Within r²SCAN, NaFeHf₂O₆ (Amm2) (remark: not the ground state; doubtful) is found to have a unit-cell parameter c of 6.061 Å. Mg₂CdZn₂O₅ (R3m) (uniaxial ε_[0001] = +3%, ε⊥ = 0) was studied in mBJ, where its hole conductivity effective mass (directional harmonic mean) equals 1.392 mₑ.